{"formula": "gas-phase oxidative-addition pathway from PtCl2(CO) + PH3 to PtH(PH2)Cl2(CO)", "xc": "r2SCAN-D4//ωB97X-D3(BJ)", "remark": "the same calculation in ωB97M-V missed its lab check on transition metals' reaction enthalpies; a species has a lower, rearranged form; the bond is only partly broken in the product", "enthalpy change from reactants to products at 298 K [kJ/mol]": -93.4}
{"formula": "the gas-phase silylation ReF6 + Si2H6 → Re(SiH3)F5 + SiH3F", "xc": "PW6B95-D3(BJ)//ωB97X-D3(BJ)", "remark": "not checked against measurements; strong spin-orbit coupling is left out", "enthalpy change from reactants to products at 298 K [kJ/mol]": -77.9}
{"formula": "vapor-phase conversion of PtCl2(CO)2 and GeH3 into PtCl(CO)2 and GeH3Cl by an abstraction mechanism", "xc": "PW6B95-D3(BJ)//ωB97X-D3(BJ)", "remark": "the same calculation in ωB97M-V missed its lab check on transition metals' reaction enthalpies; strong spin-orbit coupling is left out", "enthalpy change from reactants to products at 298 K [kJ/mol]": -90.0}
{"formula": "gas-phase protolysis Rh(Me-amd)(CO)2 + N2H4 → Rh(NH2NH)(CO)2 + HMe-amd", "case": "HMe-amd: N,N'-dimethylacetamidine, Me-amd: N,N'-dimethylacetamidinate", "xc": "PBE0-D3(BJ)//ωB97X-D3(BJ)", "remark": "the same calculation in ωB97M-V missed its lab check on transition metals' reaction enthalpies", "enthalpy change from reactants to products at 298 K [kJ/mol]": 36.3}
{"formula": "gas-phase formation of Co(SiHCl2)Cl and HCl from CoCl2 and SiH2Cl2 by silylation", "xc": "r2SCAN-D4//ωB97X-D3(BJ)", "remark": "not checked against measurements; a ground state's spin is unsure; an atom bridges the metal and another atom in the product", "enthalpy change from reactants to products at 298 K [kJ/mol]": 131.7}
{"formula": "gas-phase ligand exchange via proton transfer YCl3 + (CH3)3CNH2 → Y((CH3)3CNH)Cl2 + HCl", "xc": "PW6B95-D3(BJ)//ωB97X-D3(BJ)", "remark": "the same calculation in ωB97M-V missed its lab check on transition metals' reaction enthalpies", "enthalpy change from reactants to products at 298 K [kJ/mol]": 109.9}
{"formula": "gas-phase reaction IrO3 → IrO2 + O", "xc": "CCSD(T)//PBE0-D3(BJ)", "remark": "not checked against measurements; the program warned about an electronic state", "molar enthalpy of reaction at 298 K [kJ/mol]": 411.8}
{"formula": "the gas-phase reaction CH2CCHNH2 → CH2CCNH + H2", "xc": "PBE0-D3(BJ)", "remark": "not checked against measurements", "molar enthalpy of reaction at 298 K [kJ/mol]": 148.6, "reaction entropy change, ΔSr, at 298 K and 1 bar [J/(mol K)]": 115}
{"formula": "protolytic elimination of HF from RhF6 + HCl to form RhClF5 in the gas phase", "xc": "r2SCAN-D4//ωB97X-D3(BJ)", "remark": "the same calculation in ωB97M-V missed its lab check on transition metals' reaction enthalpies", "enthalpy change from reactants to products at 298 K [kJ/mol]": -26.7}
{"formula": "gas-phase formation of In(C2H5)2F and Zn(C2H5)F from In(C2H5)F2 and Zn(C2H5)2 via ligand exchange", "xc": "r2SCAN-D4//ωB97X-D3(BJ)", "remark": "not checked against measurements", "enthalpy change from reactants to products at 298 K [kJ/mol]": -33.6}
{"formula": "gas-phase ligand exchange Ti(CH3)CpCl2 + Al(CH3)3 → Ti(CH3)2CpCl + Al(CH3)2Cl", "xc": "PBE0-D3(BJ)//ωB97X-D3(BJ)", "remark": "not checked against measurements", "enthalpy change from reactants to products at 298 K [kJ/mol]": 16.0}
{"formula": "protolytic elimination of HF from Ti(OH)F3 + H2O to form Ti(OH)2F2 in the gas phase", "xc": "r2SCAN-D4//ωB97X-D3(BJ)", "remark": "the same calculation in ωB97M-V missed its lab check on transition metals' reaction enthalpies", "enthalpy change from reactants to products at 298 K [kJ/mol]": 46.9}
{"formula": "protolytic elimination of HF from ZrF3I + HI to form ZrF2I2 in the gas phase", "xc": "ωB97M-V//ωB97X-D3(BJ)", "remark": "this method missed its lab check on transition metals' reaction enthalpies", "enthalpy change from reactants to products at 298 K [kJ/mol]": 43.3, "Gibbs free energy of reaction at 100 °C and 1 bar [kJ/mol]": 45.0, "Gibbs free energy of reaction at 200 °C and 1 bar [kJ/mol]": 45.8, "Gibbs free energy of reaction at 300 °C and 1 bar [kJ/mol]": 46.7, "Gibbs free energy of reaction at 400 °C and 1 bar [kJ/mol]": 47.6}
{"formula": "protolytic elimination of H2 from SiHCl3 + HBr to form SiBrCl3 in the gas phase", "xc": "PBE0-D3(BJ)//ωB97X-D3(BJ)", "enthalpy change from reactants to products at 298 K [kJ/mol]": -68.4}
{"formula": "the gas-phase protolysis NiCl2 + (CH3)2NNH2 → Ni(CH3N(CH3)NH)Cl + HCl", "xc": "ωB97M-V//ωB97X-D3(BJ)", "remark": "this method missed its lab check on transition metals' reaction enthalpies; a ground state's spin is unsure", "enthalpy change from reactants to products at 298 K [kJ/mol]": 41.3, "Gibbs free energy of reaction at 100 °C and 1 bar [kJ/mol]": 42.3, "Gibbs free energy of reaction at 200 °C and 1 bar [kJ/mol]": 42.3, "Gibbs free energy of reaction at 300 °C and 1 bar [kJ/mol]": 42.2, "Gibbs free energy of reaction at 400 °C and 1 bar [kJ/mol]": 42.0}
{"formula": "the gas-phase abstraction SiH2I2 + O → SiHI2 + OH", "xc": "PBE0-D3(BJ)//ωB97X-D3(BJ)", "enthalpy change from reactants to products at 298 K [kJ/mol]": -78.5}
{"formula": "gas-phase oxidative-addition pathway from Mo(C6H6)(CO)2 + CH3OH to MoH(C6H6)(CH3O)(CO)2", "xc": "PBE0-D3(BJ)//ωB97X-D3(BJ)", "remark": "the same calculation in ωB97M-V missed its lab check on transition metals' reaction enthalpies; the path may end in a higher isomer of the product", "enthalpy change from reactants to products at 298 K [kJ/mol]": -53.2}
{"formula": "gas-phase protolysis Pt(acac)2 + (CH3)3CNH2 → Pt((CH3)3CNH)(acac) + Hacac", "case": "Hacac: acetylacetone (enol), acac: acetylacetonate", "xc": "r2SCAN-D4//ωB97X-D3(BJ)", "remark": "the same calculation in ωB97M-V missed its lab check on transition metals' reaction enthalpies", "enthalpy change from reactants to products at 298 K [kJ/mol]": 136.5}
{"formula": "gas-phase reaction Al(CH3CH(CH3)O)(CH3)2 + SiCl(OSiH3)3 → Al(CH3CH(CH3)O)(CH3)Cl + Si(CH3)(OSiH3)3", "case": "second reactant: a molecular model of a chloride; surface modeled: silica", "xc": "PW6B95-D3(BJ)//ωB97X-D3(BJ)", "remark": "not checked against measurements; the pair has a much lower bound form, so the molecule may stay on the site instead", "enthalpy change from reactants to products at 298 K [kJ/mol]": -79.5}
{"formula": "gas-phase oxidative-addition pathway from RhH(PF3)3 + SiH2Cl2 to RhH2(SiHCl2)(PF3)3", "xc": "r2SCAN-D4//ωB97X-D3(BJ)", "remark": "the same calculation in ωB97M-V missed its lab check on transition metals' reaction enthalpies", "enthalpy change from reactants to products at 298 K [kJ/mol]": -112.3}
{"formula": "the gas-phase ligand exchange SiH2Cl2 + SiH4 → SiH3Cl + SiH3Cl", "xc": "r2SCAN-D4//ωB97X-D3(BJ)", "remark": "not checked against measurements", "enthalpy change from reactants to products at 298 K [kJ/mol]": 8.8}
{"formula": "gas-phase oxidative addition Ru(chd)(CO)2 + HBr → RuH(chd)Br(CO)2", "case": "chd: 1,3-cyclohexadiene", "xc": "PW6B95-D3(BJ)//ωB97X-D3(BJ)", "remark": "the same calculation in ωB97M-V missed its lab check on transition metals' reaction enthalpies; the path may end in a higher isomer of the product", "enthalpy change from reactants to products at 298 K [kJ/mol]": -120.9}
{"formula": "gas-phase formation of SiH4 and BH2I from SiH3I and BH3 via ligand exchange", "xc": "PBE0-D3(BJ)//ωB97X-D3(BJ)", "remark": "not checked against measurements", "enthalpy change from reactants to products at 298 K [kJ/mol]": -0.2}
{"formula": "gas-phase oxidative-addition pathway from CuI + N2H4 to Cu(NH2)2I", "xc": "r2SCAN-D4//ωB97X-D3(BJ)", "remark": "the same calculation in ωB97M-V missed its lab check on transition metals' reaction enthalpies; spin-contaminated; the path may end in a higher isomer of the product", "enthalpy change from reactants to products at 298 K [kJ/mol]": -116.4}
{"formula": "the gas-phase protolysis Rh(EtCp)(CO)2 + HBr → RhBr(CO)2 + EtCpH", "case": "EtCpH: 1-ethylcyclopentadiene", "xc": "r2SCAN-D4//ωB97X-D3(BJ)", "remark": "the same calculation in ωB97M-V missed its lab check on transition metals' reaction enthalpies", "enthalpy change from reactants to products at 298 K [kJ/mol]": 83.3}
{"formula": "gas-phase formation of CoH(CO)3 and Al(CH2CHCH2)(CH3)2 from Co(CH2CHCH2)(CO)3 and AlH(CH3)2 via ligand exchange", "xc": "CCSD(T)//ωB97X-D3(BJ)", "remark": "not checked against measurements; a large T1 diagnostic", "enthalpy change from reactants to products at 298 K [kJ/mol]": 89.1}
{"formula": "gas-phase addition W((CH3)3CN)2(N(CH3)2)2 + H2 → WH((CH3)3CNH)((CH3)3CN)(N(CH3)2)2", "xc": "PW6B95-D3(BJ)//ωB97X-D3(BJ)", "remark": "not checked against measurements", "enthalpy change from reactants to products at 298 K [kJ/mol]": 25.8}
{"formula": "protolytic elimination of HCl from MoH2(O)Cl2 + H2 to form MoH3(O)Cl in the gas phase", "xc": "CCSD(T)//ωB97X-D3(BJ)", "remark": "the same calculation in ωB97M-V missed its lab check on transition metals' reaction enthalpies", "enthalpy change from reactants to products at 298 K [kJ/mol]": 73.8}
{"formula": "gas-phase protolysis TaH3Cp2 + CH3OH → TaH3(CH3O)Cp + CpH", "xc": "r2SCAN-D4//ωB97X-D3(BJ)", "remark": "the same calculation in ωB97M-V missed its lab check on transition metals' reaction enthalpies", "enthalpy change from reactants to products at 298 K [kJ/mol]": 64.9}
{"formula": "protolytic elimination of HF from MoF6 + PH3 to form Mo(PH2)F5 in the gas phase", "xc": "r2SCAN-D4//ωB97X-D3(BJ)", "remark": "the same calculation in ωB97M-V missed its lab check on transition metals' reaction enthalpies", "enthalpy change from reactants to products at 298 K [kJ/mol]": 101.0}
{"formula": "gas-phase protolysis Pt(CH3)3Cp + HCl → Pt(CH3)3Cl + CpH", "xc": "PW6B95-D3(BJ)//ωB97X-D3(BJ)", "remark": "the same calculation in ωB97M-V missed its lab check on transition metals' reaction enthalpies", "enthalpy change from reactants to products at 298 K [kJ/mol]": 43.6}
{"formula": "gas-phase ligand exchange via proton transfer HfI4 + (CH3)3CNH2 → Hf((CH3)3CNH)I3 + HI", "xc": "r2SCAN-D4//ωB97X-D3(BJ)", "remark": "the same calculation in ωB97M-V missed its lab check on transition metals' reaction enthalpies", "enthalpy change from reactants to products at 298 K [kJ/mol]": 45.4}